DFT results

- gaseous Me2O, name: dimethyl ether: PBE0-D3(BJ)//ωB97X-D3(BJ) VIE 9.89 eV, adiabatic IE 9.59 eV
- gaseous Ti(SiMe3)Cl3, name: trichloro(trimethylsilyl)titanium: B2GP-PLYP-D3(BJ)//ωB97X-D3(BJ) (remark: not checked against measurements) VIE 8.66 eV, adiabatic ionization potential with rearrangement of the cation 7.01 eV, vertical electron affinity (VEA) 1.54 eV, AEA 2.14 eV, vertical detachment energy of the anion 2.55 eV
- gaseous SbMe2(iPr), name: isopropyldimethylantimony: CCSD(T)//ωB97X-D3(BJ) (remark: not checked against measurements) VIE 8.20 eV, adiabatic IE 7.72 eV
- gaseous SnH2(CO), name: carbonyldihydridotin: PBE0-D3(BJ)//ωB97X-D3(BJ) (remark: not checked against measurements) VIE 8.58 eV, adiabatic IE 8.15 eV, AEA 0.91 eV, vertical detachment energy of the anion 1.41 eV